Computed values

A neutral Mn vacancy in Sr2MnGaO5 (Ima2) (36-atom cell) was studied in PBEsol+DMFT, where its largest paramagnetic-state d-shell local moment at long times equals 2.953 μ_B and its largest instantaneous d-electron local moment equals 3.148 μ_B. Within PBEsol+DMFT, CrMn$_{5}$Fe$_{2}$ (I4/mmm, #139) is found to have a largest paramagnetic-state d-shell local moment at long times of 2.559 μ_B and a largest instantaneous d-electron local moment of 3.067 μ_B. Within PBEsol+DMFT, a neutral La monovacancy (VLa) in La$_{3}$FeAl$_{3}$Si$_{2}$ (P31m, #157) (supercell size: 27 atoms) (remark: doubtful: the cells may differ in a second way, such as a distortion that only some of them made, so their differences needn't come from the stated change) is found to have a largest paramagnetic-state d-shell local moment at long times of 2.004 μ_B and a largest instantaneous d-electron local moment of 2.386 μ_B. Within PBEsol+DMFT, Mn$_{7}$As$_{4}$ (P$\bar{6}$m2, #187) is found to have a largest paramagnetic-state d-shell local moment at long times of 3.892 μ_B and a largest instantaneous d-electron local moment of 3.986 μ_B. Within PBEsol+DMFT, MnFe2F8 (I-42m) (remark: not the ground state) is found to have a largest paramagnetic-state d-shell local moment at long times of 4.904 μ_B and a largest instantaneous d-electron local moment of 4.913 μ_B. Within PBEsol+DMFT, Cr replacing Mo (Cr$_{Mo}$) (site 2 of 3) in Mo$_{3}$VSe$_{3}$Te$_{5}$ (P3m1, #156) (substituted fraction x = 1/9) is found to have a largest paramagnetic-state d-shell local moment at long times of 0.797 μ_B and a largest instantaneous d-electron local moment of 2.198 μ_B. Co$_{5}$Ni$_{3}$B$_{4}$ (Amm2, #38) was studied in PBEsol+DMFT, where its largest paramagnetic-state d-shell local moment at long times equals 0.430 μ_B, its largest instantaneous d-electron local moment equals 1.480 μ_B and its mass enhancement m*/m equals 1.680. SrRuPb2O6 (P21/c) was studied in PBEsol+DMFT, where its largest paramagnetic-state d-shell local moment at long times equals 1.388 μ_B and its largest instantaneous d-electron local moment equals 2.071 μ_B. Sn replacing Al (SnAl) in YMnAlS$_{4}$ (Imma, #74) (substituted fraction x = 1/4) was studied in PBEsol+DMFT (remark: not the ground state), where its largest paramagnetic-state d-shell local moment at long times equals 4.768 μ_B and its largest instantaneous d-electron local moment equals 4.793 μ_B. LiCa$_{2}$RuO$_{6}$ (P2$_{1}$/c, #14) was studied in PBEsol+DMFT, where its largest paramagnetic-state d-shell local moment at long times equals 0.521 μ_B and its largest instantaneous d-electron local moment equals 1.754 μ_B. A neutral O monovacancy (VO) (2-fold site) in Ba$_{3}$MnGe$_{2}$O$_{8}$ (P$\bar{3}$m1, #164) (supercell size: 28 atoms) was studied in PBEsol+DMFT, where its largest paramagnetic-state d-shell local moment at long times equals 4.834 μ_B and its largest instantaneous d-electron local moment equals 4.851 μ_B. Mo replacing Ni (MoNi) in 2H-barium nickelate (P6$_{3}$/mmc, #194) (substituted fraction x = 1/6) was studied in PBEsol+DMFT, where its largest paramagnetic-state d-shell local moment at long times equals 0.887 μ_B and its largest instantaneous d-electron local moment equals 1.324 μ_B. Within PBEsol+DMFT, CaLaCo$_{4}$P$_{4}$(101) surface (P4/mmm, #123) (t$_{film}$ = 14.2 Å) is found to have a largest paramagnetic-state d-shell local moment at long times of 0.386 μ_B, a largest instantaneous d-electron local moment of 1.399 μ_B and a mass enhancement m*/m of 1.450. Ti$_{7}$V$_{3}$Si$_{6}$ (P$\bar{6}$2m, #189) was studied in PBEsol+DMFT, where its largest paramagnetic-state d-shell local moment at long times equals 0.706 μ_B and its largest instantaneous d-electron local moment equals 2.026 μ_B. Cu replacing Ag (CuAg) in AgMnTiS$_{4}$ (Imma, #74) (substituted fraction x = 1/4) was studied in PBEsol+DMFT, where its largest paramagnetic-state d-shell local moment at long times equals 3.421 μ_B and its largest instantaneous d-electron local moment equals 3.626 μ_B. Within PBEsol+DMFT, Ta$_{2}$Nb$_{9}$ (C2/m, #12) is found to have a largest paramagnetic-state d-shell local moment at long times of 0.145 μ_B, a largest instantaneous d-electron local moment of 1.743 μ_B and a mass enhancement m*/m of 1.099.